Computed values

Crystal & Method & Shortest distance to an Os atom at the bottom of the step [Å] & q$_{Bader}$ at the step foot [e] & Absolute value of the Hirshfeld magnetic moment at the step's foot [Bohr magnetons] \\
\hline
isolated Pt atom adsorbed at the B-type ledge of Os(0001) (triangular microfacet geometry) & r2SCAN+rVV10 & 2.57 & -0.39 & 0.00 \\